First-principles data

Calculations on orthorhombic ZnMg3O4 (space group Cmmm) ((001) biaxial strain, ε = -1%) with mBJ yield a theoretical minimum vertical band gap of 5.426 eV.
Calculations on orthorhombic Al4GaN5 (space group Imm2) with WC (remark: doubtful) yield an orientationally averaged effective hole mass (harmonic average) of 0.884 m_e.
With HSE06, we obtain for rhombohedral ZnMgBa6O8 (space group R32) a theoretical band-gap energy of 3.46 eV.
With sX-LDA, we obtain for orthorhombic Mo2NbSi6 (space group C222) a theoretical band-gap energy of 0.00 eV.
With HSE06, we obtain for trigonal BaSi2 (space group P-3m1) a density of states N(E) averaged over approximately EF ± 0.2 eV of 0.203 states/eV per atom and an average vF of 6.092 10⁵ m/s.
With r2SCAN, we obtain for hexagonal ZrGe (zirconium monogermanide) (space group P6_3/mmc) a formation energy per atom of -0.68 eV/atom.
With HSE06, we obtain for BaCaSeS (space group P1) a volume per atom of 29.4 Å^3/atom.
Calculations on titanium dioxide(B) (space group C2/m) with RS-DDH yield a theoretical minimum vertical band gap of 4.782 eV. In experiments on TiO2 (anatase, I41/amd), the smallest direct gap is 3.5 eV.
Calculations on rhombohedral V2Sr2BaO8 (space group R3m) with revTPSS (remark: doubtful) yield an orientationally averaged effective hole mass (harmonic average) of 2.243 m_e.
With r2SCAN, we obtain for rhombohedral PdPt4 (space group R-3m) a formation energy per atom of -0.02 eV/atom.
Calculations on Mo2Rh (space group Cmme) with GAM yield a density of states N(E) averaged over approximately EF ± 0.2 eV of 0.840 states/eV per atom.
With r2SCAN, we obtain for niggliite (SnPt) ((11-20) biaxial strain, ε = +1.6%) an out-of-plane strain normal to (11-20) of -1.953 %.
Calculations on rhombohedral Cd4Se3Te (space group R3m) with r2SCAN yield a formation energy per atom of -0.70 eV/atom.
Calculations on tetragonal GaPt2TiLa (space group I-4m2) with optB86b-vdW yield a volume per atom of 19.8 Å^3/atom.
Calculations on Ti3NbV2Bi2 (space group I4mm) with PBEsol yield an incompressibility of 133 GPa.
Calculations on tetragonal AgLa3 (space group P4/mmm) with PBEsol yield an elastic stiffness c13 of 29.19 GPa, an elastic stiffness c33 of 39.73 GPa, an elastic stiffness c44 of 30.27 GPa, a direction-averaged ωp of 4.590 eV, an unscreened plasma energy in the basal plane of 4.809 eV and an unscreened plasma frequency along c of 4.118 eV.
With SevenNet-l3i5 (machine-learned potential), we obtain for tetragonal Al2CO (aluminum monoxycarbide) (space group P-4m2) a volume per atom of 11.5 Å^3/atom.
Calculations on monoclinic CdZn2Pt6Rh3 (space group C2/m) with HSE06 yield a formation energy per atom of -0.34 eV/atom.
Calculations on hexagonal TiHfCSb (space group P-6m2) with r²SCAN-L yield a formation energy per atom of -0.76 eV/atom.
Calculations on tetragonal GaAg3La (space group I4mm) with HSE06 (remark: doubtful: it includes the strain energy of another functional's geometry) yield a formation energy per atom of -0.27 eV/atom.
Calculations on ScZr2Si (space group I-4m2) (on the lattice of ScZr2Al) with PBEsol yield a product of resistivity and electron mean free path in the ab plane of 11.61 10⁻¹⁶ Ω m² and a ρλ figure of merit for c-axis transport of 18.30 10⁻¹⁶ Ω m².
With PBEsol, we obtain for orthorhombic Ga3P2As (space group Imm2) an incompressibility of 80 GPa.
Calculations on tetragonal Ga4Re3MnSi4 (space group I4mm) (+3% uniaxial deformation along [110], cell otherwise fixed) with PBEsol (remark: without LO-TO splitting) yield a highest Γ-point phonon frequency of 432 cm⁻¹.
With vdW-DF2, we obtain for rhombohedral ZnHgCa2S4 (space group R3m) an electron effective mass of 0.19 m_e.
Calculations on tetragonal MnK2I5Br (space group I4mm) (at the lattice parameters of Rb2MnI5Br) with HSE06 yield a theoretical band-gap energy of 0.00 eV.
With HSE03, we obtain for tetragonal Pt2MoW (space group P4/mmm) a density of states N(E) averaged over approximately EF ± 0.2 eV of 0.626 states/eV per atom and an average vF of 5.509 10⁵ m/s.
Calculations on rhombohedral Cu3K2CsAs2 (space group R-3m) (under 4 GPa) with EV93 (remark: doubtful) yield an ε∞ (isotropic average) of 8.270 and a n∞ (orientational average) of 2.876.
With LDA, we obtain for rhombohedral HgCaBr2 (space group R-3m) a lowest optical-branch frequency at the BZ center (negative for an imaginary mode) of 24.10 cm⁻¹, an ε∞ (isotropic average) of 4.135, a n∞ (orientational average) of 2.034 and an optical birefringence (extraordinary minus ordinary) of 0.002.
With vdW-DF-cx, we obtain for Ir2AsPO8 (space group Imm2) (remark: doubtful: the cell isn't fully relaxed) a formation energy per atom of -1.19 eV/atom.
With HSE06, we obtain for hexagonal Ga3AlAg6Ca2 (space group P-6m2) a density of states N(E) averaged over approximately EF ± 0.4 eV of 0.324 states/eV per atom.
Calculations on GaAl2PAs2 (space group Imm2) with PET-OMAD-S (machine-learned potential) yield a Debye temperature from elastic wave velocities of 370.6 K.
With SevenNet-l3i5 (machine-learned potential), we obtain for Sr2ThLi2S5 (space group C2/m) a formation energy per atom of -1.86 eV/atom.